amorphous In-Ga-O with In:Ga = 1:2, O atom (neighbours Ga at 2.02 Å (which has 5 O), Ga at 2.04 Å (5 O), In at 2.17 Å (5 O), In at 2.24 Å (5 O); 2.66 Å from the defect) at an O vacancy holding one H (charge -1; as H on metal; the missing O was bonded to 3 In and 1 Ga; nearest metals Ga at 1.8 Å, In at 2.2 Å, In at 2.4 Å, In at 2.7 Å and Ga at 2.8 Å) | LAK on r2SCAN geometries (remark: such values missed their lab check; a learned potential made the glass; metals trap two of the electrons, and in HSE06 such forms are almost never as stable as charge +1; includes a lasting rearrangement of the glass) | electric quadrupole coupling constant C_Q of the O-17 nucleus: -1.90 MHz | asymmetry η_Q of the quadrupole coupling tensor: 0.81
amorphous Ga-Zn oxide (Ga:Zn = 1:5), O atom (bonded to 4 Zn; 3.39 Å from the defect) at interstitial H (charge -1; as H on metal; nearest metals Zn at 1.7 Å, Zn at 1.7 Å, Zn at 2.2 Å, Zn at 2.8 Å and Zn at 3.4 Å) | HSE06 on r2SCAN geometries (remark: such values missed their lab check; a learned potential made the glass; usually not the lowest form at this charge) | electric quadrupole coupling constant C_Q of the O-17 nucleus: -1.35 MHz
amorphous Ga-Zn-O with Ga:Zn = 5:1, O atom (bonded to 1 Ga and 2 Zn; 2.58 Å from the defect) at interstitial H (charge -1; as a hydroxyl; nearest metals Ga at 2.4 Å, Ga at 2.6 Å, Zn at 2.7 Å, Ga at 3.0 Å and Ga at 3.2 Å) | r2SCAN (remark: such values missed their lab check; a learned potential made the glass; metals trap two of the electrons; includes a lasting rearrangement of the glass) | electric quadrupole coupling constant C_Q of the O-17 nucleus: 4.71 MHz | asymmetry η_Q of the quadrupole coupling tensor: 0.76
amorphous 1:1:2 indium-gallium-zinc oxide, O atom (bonded to 1 Ga and 2 Zn at 1.80 to 1.93 Å), quenched structure 7, no defects | HSE06 on r2SCAN geometries (remark: such values missed their lab check; a learned potential made the glass) | electric quadrupole coupling constant C_Q of the O-17 nucleus: -4.63 MHz
amorphous In-Ga-Zn oxide (In:Ga:Zn = 2:1:3), O atom (bonded to 2 In and 2 Zn; 3.21 Å from the defect) at an O vacancy holding one H (charge -1; as H on metal; the missing O was bonded to 1 In and 3 Zn; nearest metals Zn at 2.0 Å, Zn at 2.2 Å, In at 2.2 Å, Zn at 2.4 Å and Zn at 3.2 Å) | HSE06 on r2SCAN geometries (remark: such values missed their lab check; a learned potential made the glass; it may ionize in a larger cell; metals trap two of the electrons, and in HSE06 such forms are almost never as stable as charge +1) | electric quadrupole coupling constant C_Q of the O-17 nucleus: 4.22 MHz
amorphous 3:1:1 indium-gallium-zinc oxide, O atom (bonded to 1 In, 1 Ga and 2 Zn; 2.94 Å from the defect) at interstitial H (charge -1; as H on metal; nearest metals In at 1.9 Å, In at 2.2 Å, Ga at 2.8 Å, Zn at 2.9 Å and In at 2.9 Å) | HSE06 on r2SCAN geometries (remark: such values missed their lab check; a learned potential made the glass; usually not the lowest form at this charge) | electric quadrupole coupling constant C_Q of the O-17 nucleus: 1.36 MHz
amorphous 1:4:1 indium-gallium-zinc oxide, O atom (bonded to 2 Ga and 2 Zn; 2.97 Å from the defect) at interstitial H (charge +1; as a hydroxyl; nearest metals Ga at 2.3 Å, Ga at 2.4 Å, Zn at 2.5 Å, Zn at 2.6 Å and Ga at 3.1 Å) | r2SCAN (remark: such values missed their lab check; a learned potential made the glass) | electric quadrupole coupling constant C_Q of the O-17 nucleus: 4.36 MHz | asymmetry η_Q of the quadrupole coupling tensor: 0.27
amorphous In-Ga-O with In:Ga = 1:5, O atom (bonded to 3 Ga; 3.05 Å from the defect) at interstitial H (charge -1; as a hydroxyl; nearest metals Ga at 2.3 Å, Ga at 2.6 Å, In at 2.7 Å, Ga at 2.8 Å and Ga at 3.1 Å) | LAK on r2SCAN geometries (remark: such values missed their lab check; a learned potential made the glass; metals trap two of the electrons, and in HSE06 such forms are almost never as stable as charge +1) | electric quadrupole coupling constant C_Q of the O-17 nucleus: 4.54 MHz
amorphous In-Zn oxide (In:Zn = 1:2), O atom (bonded to 4 Zn at 1.95 to 2.01 Å), defect-free, quenched sample 7 | HSE06 on r2SCAN geometries (remark: such values missed their lab check; a learned potential made the glass) | electric quadrupole coupling constant C_Q of the O-17 nucleus: 2.76 MHz
amorphous InGaZnO4 (cooled at 3 K/ps), O atom (bonded to 1 In, 1 Ga and 1 Zn; 2.51 Å from the defect) at an O vacancy holding two H (charge +2; as one H on metal and a hydroxyl; the missing O was bonded to 2 In and 2 Zn; nearest metals In at 2.1 Å, In at 2.1 Å, Zn at 2.2 Å, Zn at 2.5 Å and Ga at 3.4 Å) | HSE06 on r2SCAN geometries (remark: such values missed their lab check; a learned potential made the glass) | electric quadrupole coupling constant C_Q of the O-17 nucleus: 4.67 MHz
amorphous Ga2O3, O atom (bonded to 3 Ga; 3.55 Å from the defect) at interstitial H (charge -1; as a hydroxyl; nearest metals Ga at 2.4 Å, Ga at 2.5 Å, Ga at 2.6 Å, Ga at 2.6 Å and Ga at 2.9 Å) | HSE06 on r2SCAN geometries (remark: such values missed their lab check; a learned potential made the glass; metals trap two of the electrons; includes a lasting rearrangement of the glass) | electric quadrupole coupling constant C_Q of the O-17 nucleus: 4.88 MHz
amorphous Ga-Zn oxide (Ga:Zn = 1:1), O atom (bonded to 3 Ga; 3.84 Å from the defect) at interstitial H (charge -1; as H on metal; nearest metals Zn at 1.7 Å, Ga at 1.8 Å, Zn at 3.1 Å, Zn at 3.2 Å and Ga at 3.2 Å) | LAK on r2SCAN geometries (remark: such values missed their lab check; a learned potential made the glass; usually not the lowest form at this charge) | electric quadrupole coupling constant C_Q of the O-17 nucleus: 4.79 MHz
amorphous 1:1:4 indium-gallium-zinc oxide, O atom (bonded to 1 In, 1 Ga and 1 Zn at 1.81 to 2.06 Å), quenched structure 5, no defects | r2SCAN (remark: such values missed their lab check; a learned potential made the glass) | electric quadrupole coupling constant C_Q of the O-17 nucleus: 4.93 MHz | asymmetry η_Q of the quadrupole coupling tensor: 0.43
amorphous 1:2:1 indium-gallium-zinc oxide, O atom (bonded to 1 In and 2 Ga; 3.63 Å from the defect) at interstitial H (charge +1; as a hydroxyl; nearest metals Ga at 2.3 Å, Ga at 2.6 Å, In at 2.7 Å, Ga at 2.8 Å and In at 3.0 Å) | LAK on r2SCAN geometries (remark: such values missed their lab check; a learned potential made the glass) | electric quadrupole coupling constant C_Q of the O-17 nucleus: 5.17 MHz
amorphous In-Ga-O with In:Ga = 2:1, O atom (neighbours Ga at 1.85 Å (which has 4 O), In at 2.19 Å (5 O), In at 2.20 Å (6 O), In at 2.39 Å (6 O); 2.52 Å from the defect) at an O vacancy (charge +2; the missing O was bonded to 3 In; nearest metals In at 1.8 Å, In at 2.1 Å, In at 2.5 Å, In at 3.3 Å and Ga at 3.3 Å) | LAK on r2SCAN geometries (remark: such values missed their lab check; a learned potential made the glass; includes a lasting rearrangement of the glass; the sign means little, as η is near 1) | electric quadrupole coupling constant C_Q of the O-17 nucleus: -2.58 MHz | asymmetry η_Q of the quadrupole coupling tensor: 0.93
amorphous In-Zn-O with In:Zn = 1:1, O atom (bonded to 3 In and 2 Zn; 3.32 Å from the defect) at an O vacancy (charge 0; the missing O was bonded to 3 In; nearest metals In at 2.0 Å, In at 2.3 Å, In at 2.6 Å, Zn at 3.2 Å and Zn at 3.3 Å) | r2SCAN (remark: such values missed their lab check; a learned potential made the glass; it may ionize in a larger cell; the sign means little, as η is near 1) | electric quadrupole coupling constant C_Q of the O-17 nucleus: 0.81 MHz | asymmetry η_Q of the quadrupole coupling tensor: 0.94